Computed values

monoclinic Rh5Ir in C2/m by r²SCAN -> electrons per atom (filled shells, Rh 4d) 8.1, band centre from the Fermi level (filled shells, Rh 4d) -3.21 eV, electrons per atom (filled shells, Ir 5d) 7.8, band centre from the Fermi level (filled shells, Ir 5d) -3.69 eV
tetragonal AuGaSe2 in I-42m by r²SCAN+rVV10 -> electrons per atom (filled shells, Au 5d) 9.6, band centre from the valence band top (filled shells, Au 5d) -2.99 eV, electrons per atom (filled shells, Ga 4s) 1.1, band centre from the valence band top (filled shells, Ga 4s) -6.64 eV, electrons per atom (filled shells, Ga 4p) 1.7, electrons per atom (filled shells, Se 4p) 4.4
hexagonal Hf3Mo3AsP2 in P-62m by r²SCAN -> electrons per atom (filled shells, As 4p) 3.3, band centre from the Fermi level (filled shells, As 4p) -5.11 eV, electrons per atom (filled shells, P 3p) 3.6, band centre from the Fermi level (filled shells, P 3p) -4.54 eV
orthorhombic Mg14VSn in Amm2 by r²SCAN -> electrons per atom (filled shells, V 3d) 4.1, band centre from the Fermi level (filled shells, V 3d) -1.25 eV, electrons per atom (filled shells, Sn 5s) 1.8, band centre from the Fermi level (filled shells, Sn 5s) -7.69 eV, electrons per atom (filled shells, Sn 5p) 4.0, band centre from the Fermi level (filled shells, Sn 5p) -3.03 eV
orthorhombic lithium amidoborane in Pbca by r²SCAN+rVV10 -> electrons per atom (filled shells, B 2p) 2.5, band centre from the valence band top (filled shells, B 2p) -2.90 eV, electrons per atom (filled shells, N 2p) 4.3, band centre from the valence band top (filled shells, N 2p) -3.68 eV, electrons per atom (filled shells, H 1s) 0.8, band centre from the valence band top (filled shells, H 1s) -4.01 eV
cubic V6MnGa in Pm-3 by r²SCAN -> electrons per atom (filled shells, Ga 4p) 2.7, band centre from the Fermi level (filled shells, Ga 4p) -3.07 eV
TlP3O9 in Cc by r²SCAN -> electrons per atom (filled shells, Tl 6s) 0.7, band centre from the valence band top (filled shells, Tl 6s) -6.38 eV, electrons per atom (filled shells, Tl 6p) 0.7, band centre from the valence band top (filled shells, Tl 6p) -4.45 eV, electrons per atom (filled shells, P 3p) 1.1, band centre from the valence band top (filled shells, P 3p) -5.70 eV
orthorhombic La2Zn5In in Cmcm by r²SCAN -> electrons per atom (filled shells, La 5d) 2.7, band centre from the Fermi level (filled shells, La 5d) -1.87 eV, electrons per atom (filled shells, La 4f) 0.2, band centre from the Fermi level (filled shells, La 4f) -1.18 eV, electrons per atom (filled shells, Zn 3d) 10, band centre from the Fermi level (filled shells, Zn 3d) -7.26 eV
SrSn2Sb in P4/mmm by r²SCAN+rVV10 -> electrons per atom (filled shells, Sb 5p) 3.6, band centre from the Fermi level (filled shells, Sb 5p) -2.60 eV
triclinic C24H34N2O2Si2 in P-1 by r²SCAN+rVV10 -> electrons per atom (filled shells, N 2p) 3.6, band centre from the valence band top (filled shells, N 2p) -2.75 eV, electrons per atom (filled shells, H 1s) 0.7, band centre from the valence band top (filled shells, H 1s) -4.80 eV, electrons per atom (filled shells, Si 3p) 1.5, band centre from the valence band top (filled shells, Si 3p) -4.08 eV
Sr2PdAg3Sn4 in P-4m2 by r²SCAN -> electrons per atom (filled shells, Sn 5p) 3.2, band centre from the Fermi level (filled shells, Sn 5p) -2.56 eV
hexagonal CrMoSe4 in P-6m2 by r²SCAN+rVV10 -> electrons per atom (filled shells, Cr 3d) 5.0, band centre from the Fermi level (filled shells, Cr 3d) -2.39 eV, electrons per atom (filled shells, Mo 4d) 5.2, band centre from the Fermi level (filled shells, Mo 4d) -2.79 eV, electrons per atom (filled shells, Se 4p) 4.3, band centre from the Fermi level (filled shells, Se 4p) -3.25 eV